DFT results

With r2SCAN, we obtain for Na4CaSI4 (space group I4/mmm) a volumetric mass density of 3.62 g cm⁻³, an E_compound − E_competing phases of 88 meV atom⁻¹ and a cohesive energy per atom of 3.03 eV per atom. With HSE06, we obtain for Ac4Ni5Hf4Sn3Sb2F10 (space group P3m1) a volumetric mass density of 9.18 g cm⁻³ and an E_compound − E_competing phases of 22 meV atom⁻¹. With r2SCAN, we obtain for Nb3N4 (space group C2/m) (spin polarisation off) a volumetric mass density of 7.26 g cm⁻³, a cohesive energy per atom of 6.65 eV per atom and an electronic DOS g(EF) of 0.123 per eV per atom. With SCAN, we obtain for La3AlO (space group Pm-3m) a volumetric mass density of 6.01 g cm⁻³ and an electronic DOS g(EF) of 0.48 per eV per atom. Calculations on Sc3AlTe6 (space group P-3m1) (spin polarisation off) with r2SCAN+rVV10 yield a volumetric mass density of 5.00 g cm⁻³, a cohesive energy per atom of 4.33 eV per atom and an electronic DOS g(EF) of 0.017 per eV per atom. With r2SCAN+U, we obtain for Na7TaMo4Tc3O24 (space group P1) a volumetric mass density of 5.20 g cm⁻³. With r2SCAN, we obtain for TiGaSn (space group P4/nmm) a volumetric mass density of 6.81 g cm⁻³, an E_compound − E_competing phases of 50 meV atom⁻¹, a cohesive energy per atom of 3.92 eV per atom and an electronic DOS g(EF) of 0.57 per eV per atom. Calculations on Mg2ZrCr (space group P4/nmm) with r2SCAN yield a volumetric mass density of 3.94 g cm⁻³, an E_compound − E_competing phases of 17 meV atom⁻¹, a cohesive energy per atom of 3.14 eV per atom and an electronic DOS g(EF) of 0.33 per eV per atom. Calculations on Rh2Sn6Ge (space group P-3m1) (spin polarisation off) with r2SCAN yield a volumetric mass density of 7.58 g cm⁻³, a cohesive energy per atom of 4.04 eV per atom and an electronic DOS g(EF) of 0.327 per eV per atom. Calculations on CuZrNS (space group Pmn21) with r2SCAN yield a volumetric mass density of 5.23 g cm⁻³ and a cohesive energy per atom of 5.60 eV per atom. With rev-vdW-DF2, we obtain for Na2Sn2Se3 (space group C2/c) a volumetric mass density of 4.41 g cm⁻³ and an E_compound − E_competing phases of 35 meV atom⁻¹. With r2SCAN+rVV10, we obtain for BF3 (space group P212121) a volumetric mass density of 2.34 g cm⁻³ and a cohesive energy per atom of 5.22 eV per atom. Experiment gives BF3 (phase not stated) a density of 1.87 g/cm³ (143 K, solid, relative density). Calculations on hexagonal WSi2 (space group P6222) with r2SCAN yield a volumetric mass density of 9.96 g cm⁻³, an E_compound − E_competing phases of 72 meV atom⁻¹ and a cohesive energy per atom of 6.01 eV per atom. When it is measured, the density is 10.12 g/cm³ (CrSi2 type (C40), X-ray density). With r2SCAN, we obtain for MoCo3Ni3 (space group P63/mmc) a volumetric mass density of 9.10 g cm⁻³, an E_compound − E_competing phases of 290 meV atom⁻¹, a cohesive energy per atom of 4.57 eV per atom and an electronic DOS g(EF) of 0.67 per eV per atom. With r2SCAN, we obtain for Rb2K2ZrPo4 (space group I41/acd) a volumetric mass density of 4.57 g cm⁻³, an E_compound − E_competing phases of 71 meV atom⁻¹ and a cohesive energy per atom of 2.93 eV per atom. Calculations on Ba3YN3 (space group C2/m) with r2SCAN yield a volumetric mass density of 5.49 g cm⁻³, an E_compound − E_competing phases of 166 meV atom⁻¹ and a cohesive energy per atom of 4.36 eV per atom. With r2SCAN, we obtain for Na3ZnMn2FeSc3O10 (space group Cm) a volumetric mass density of 4.16 g cm⁻³, an E_compound − E_competing phases of 56 meV atom⁻¹ and a cohesive energy per atom of 5.34 eV per atom. With r2SCAN, we obtain for BaSrBiF7 (space group P212121) (spin polarisation off) a volumetric mass density of 5.89 g cm⁻³ and a cohesive energy per atom of 4.81 eV per atom. With r2SCAN, we obtain for NbMoMnB2 (space group P4/mbm) a volumetric mass density of 7.89 g cm⁻³, an E_compound − E_competing phases of 13 meV atom⁻¹, a cohesive energy per atom of 6.11 eV per atom and an electronic DOS g(EF) of 0.30 per eV per atom. With r2SCAN+rVV10, we obtain for SnS3 (space group P-1) a volumetric mass density of 3.54 g cm⁻³, an E_compound − E_competing phases of 15 meV atom⁻¹ and a cohesive energy per atom of 3.55 eV per atom. With r2SCAN, we obtain for ZnMnSe2 (space group I-42d) a volumetric mass density of 4.85 g cm⁻³, an E_compound − E_competing phases of 8 meV atom⁻¹ and a cohesive energy per atom of 3.33 eV per atom. In the lab, Zn0.5Mn0.5Se (alloy, wurtzite, P63mc) shows a density of 4.7869 g/cm³ (X-ray density, X-ray diffraction). Calculations on SrCu2Te2 (space group P-3m1) with r2SCAN+rVV10 yield a volumetric mass density of 6.22 g cm⁻³ and a cohesive energy per atom of 3.78 eV per atom. With r2SCAN, we obtain for BaBiCuF7 (space group P-1) a volumetric mass density of 6.28 g cm⁻³, an E_compound − E_competing phases of 8 meV atom⁻¹ and a cohesive energy per atom of 4.31 eV per atom. With r2SCAN, we obtain for MnSe (space group P63mc) a volumetric mass density of 4.44 g cm⁻³, an E_compound − E_competing phases of -201 meV atom⁻¹ and a cohesive energy per atom of 3.82 eV per atom. Measurements on MnSe (Fm-3m) find a density of 5.45 g/cm³. Measurements on MnSe (α, Fm-3m) find a cohesive energy of 697.9 kJ/mol (0 K, mass spectrometry). With r2SCAN+U, we obtain for Sr2VO4 (space group I4/mmm) a volumetric mass density of 5.21 g cm⁻³. Calculations on Fe3Ni24Si5 (space group Pm-3m) with r2SCAN yield a volumetric mass density of 8.42 g cm⁻³, an E_compound − E_competing phases of 29 meV atom⁻¹, a cohesive energy per atom of 4.95 eV per atom and an electronic DOS g(EF) of 0.65 per eV per atom. Calculations on Zn2TiMoN4 (space group P63mc) with r2SCAN yield a volumetric mass density of 6.51 g cm⁻³. With r2SCAN+rVV10, we obtain for Au2MoO4(CO2) (space group I-42m) a volumetric mass density of 6.13 g cm⁻³, an E_compound − E_competing phases of 168 meV atom⁻¹ and a cohesive energy per atom of 4.96 eV per atom. With r2SCAN, we obtain for ScCo3Ge3 (space group C2/m) a volumetric mass density of 7.69 g cm⁻³, a cohesive energy per atom of 4.57 eV per atom and an electronic DOS g(EF) of 0.324 per eV per atom. Calculations on ZrMo2O6 (space group P21/c) with r2SCAN yield a volumetric mass density of 6.11 g cm⁻³, an E_compound − E_competing phases of 28 meV atom⁻¹, a cohesive energy per atom of 6.40 eV per atom and an electronic DOS g(EF) of 0.09 per eV per atom. With r2SCAN+rVV10, we obtain for Pd2O(SO4) (space group P2/m) a volumetric mass density of 5.44 g cm⁻³, an E_compound − E_competing phases of 18 meV atom⁻¹, a cohesive energy per atom of 4.24 eV per atom and an electronic DOS g(EF) of 0.05 per eV per atom. Calculations on Zr5Ge3 (space group P63/mcm) with r2SCAN yield a volumetric mass density of 7.05 g cm⁻³, an E_compound − E_competing phases of -13 meV atom⁻¹, a cohesive energy per atom of 5.89 eV per atom and an electronic DOS g(EF) of 0.42 per eV per atom. In experiments on it, the density is 7.29 g/cm³ (Mn5Si3 type, x-ray density).